DFT results

Q: What does the filling of voids (a learned potential's choice of filling) give for Cu2Cr2O7Cl2 (C2) (element: Li)?
A: The lithium uptake in atoms per formula unit is 1.

Task: estimate the the filling of voids (a learned potential's choice of filling) result for ReO3-type iron trifluoride (No. 221).
Answer: lithium uptake in atoms per formula unit 1

Q: What does the filling of voids (a learned potential's choice of filling) give for NiInF6 (C2) (element: Li)?
A: The lithium uptake in atoms per formula unit is 1.

Task: estimate the the filling of voids (a learned potential's choice of filling) result for Mo<sub>2</sub>O<sub>3</sub>(PO<sub>4</sub>)<sub>2</sub> (No. 2) (element: Li).
Answer: lithium uptake in atoms per formula unit 1

Q: What does the filling of voids (a learned potential's choice of filling) give for SrCrTeO6 (P312)?
A: The lithium uptake in atoms per formula unit is 1.

Task: estimate the the filling of voids (a learned potential's choice of filling) result for wolframite-type MnMoO4 (P2/c).
Answer: lithium uptake in atoms per formula unit 1

Task: estimate the the filling of voids (a learned potential's choice of filling) result for Li<sub>4</sub>Fe<sub>3</sub>O<sub>8</sub> (No. 5) (element: Li).
Answer: lithium uptake in atoms per formula unit 1

Q: What does the filling of voids (a learned potential's choice of filling) give for gadolinium chromate(V) (No. 88) (element: Li)?
A: The lithium uptake in atoms per formula unit is 2.

Q: What does the filling of voids (a learned potential's choice of filling) give for Li<sub>4</sub>Ti<sub>3</sub>O<sub>8</sub> (No. 22) (element: Li)?
A: The lithium uptake in atoms per formula unit is 1.

Q: What does the filling of voids (a learned potential's choice of filling) give for MgNiCo<sub>3</sub>O<sub>8</sub> (No. 160) (element: Li)?
A: The lithium uptake in atoms per formula unit is 1.

Task: estimate the the filling of voids (a learned potential's choice of filling) result for ZnNiCo<sub>3</sub>O<sub>8</sub> (No. 160) (element: Li).
Answer: lithium uptake in atoms per formula unit 1

Task: estimate the the filling of voids (a learned potential's choice of filling) result for LiTi2O4 (Imm2) (element: Li).
Answer: lithium uptake in atoms per formula unit 1

Q: What does the filling of voids (a learned potential's choice of filling) give for disodium molybdate (No. 227) (element: Li)?
A: The lithium uptake in atoms per formula unit is 1.

Task: estimate the the filling of voids (a learned potential's choice of filling) result for strontium metaniobate (No. 38) (element: Li).
Answer: lithium uptake in atoms per formula unit 1

Q: What does the filling of voids (a learned potential's choice of filling) give for Li2Ti3O6 (C2/m) (element: Li)?
A: The lithium uptake in atoms per formula unit is 1.